Computed values

Calculations on Pd13B2 in P-1 with r2SCAN+SOC yield a density of states within about 0.4 eV of the Fermi level of 0.921 states/eV per atom. With LDA, we obtain for a neutral Y vacancy in Y3In4 in R-3 (28-atom cell) a density of states within about 0.4 eV of the Fermi level of 0.642 states/eV per atom. Calculations on an ultrathin sheet of Th2S2SeH2 with HISS yield an electron affinity of 4.12 eV. Calculations on Ga8Al2AsPSb8 in Cm with r2SCAN yield a density of states within about 0.4 eV of the Fermi level of 0.044 states/eV per atom and an energy of mixing from Ga4AlAsSb4 and Ga4AlPSb4 in the R3m structure of -0.350 meV/atom. Calculations on a (110)-oriented surface of CaAgGa4 in C2/m, No. 12 (slab thickness = 10.2 Å) with HSE06 (remark: doubtful: the cells may differ in a second way, such as a distortion that only some of them made, so their differences needn't come from the stated change) yield a work function of 4.02 eV. With r2SCAN+rVV10, we obtain for Te substituting for Se in Zn4S3Se in P63mc (1 in 6) a substitution energy of 1.01 eV. Calculations on Ta on the Ti site (TaTi) in TiNi2ZnAl4 in I4/mmm, No. 139 (substituted fraction x = 1/4) with SevenNet-l3i5 (machine-learned potential) yield a substitution energy of 0.61 eV. Calculations on a neutral La monovacancy (VLa) (13-fold site) in La2RhPtZn4 in Amm2, No. 38 (32-atom simulation cell) with vdW-DF2 yield a density of states within about 0.4 eV of the Fermi level of 0.497 states/eV per atom. With HSE06, we obtain for a (11-20)-oriented surface of MgLu2TiO6 in R-3, No. 148 (slab thickness = 10.9 Å) a surface energy of 1.11 J/m2. Calculations on ScFe2GeC in Cmcm, No. 63 with rev-vdW-DF2 yield a net magnetic moment of 0.29 μB/atom. Calculations on AlIn2Ga5As7Sb in Pm with PBEsol yield a volume of 25.0 Å³/atom. With r2SCAN, we obtain for Sc on the Gd site (ScGd) (site 1 of 3) in B-type gadolinium sesquioxide (x_Sc = 8.33%) a net spin moment of the cell of 77 μB and a largest spin moment on one atom of 6.753 μB. Calculations on Ca on the Cr site (CaCr) in α-TiCr2 (substituted fraction x = 1/16) with BEEF-vdW (remark: doubtful: it includes the strain energy of another functional's geometry) yield a substitution energy of 5.09 eV. Calculations on Pd2Cu2Sn in C2/m with PBEsol yield a formation energy of -0.27 eV/atom. Calculations on the (10-10) surface of Cr3Fe3GeAs2 in P-62m (15.3 Å film) with HSE06 yield a density of states within about 0.2 eV of the Fermi level of 0.192 states/eV per atom, a spin polarisation near the Fermi level of 12.41 % and a largest spin moment on one atom of 3.494 μB. Calculations on Co7Pd2Ni in P3m1, No. 156 with PET-OMat-S (machine-learned potential) yield a formation energy of 0.06 eV/atom.